Simulation summary

Calculations on the reaction SiCl3* + H* → SiCl2* + HCl(g) (elimination from an adsorbed fragment; the group's Cl leaves with the other site's H, and its Si atom bonds to that site) at two bonded surface atoms (Si-SiCl3 and Si-H) on otherwise hydrogen-covered (110) surface of silicon (computational cell spanning 1.25 nm^2) with r²SCAN+rVV10 (remark: its k-points omit Γ, so the gap may be too wide) yield a computed HOMO–LUMO gap of the thin slab before reaction (including surface states) of 2.06 eV, a computed thin-slab Eg at the TS including surface states of 1.81 eV and a computed thin-slab band gap including surface states after the reaction and removal of any gaseous product of 1.95 eV.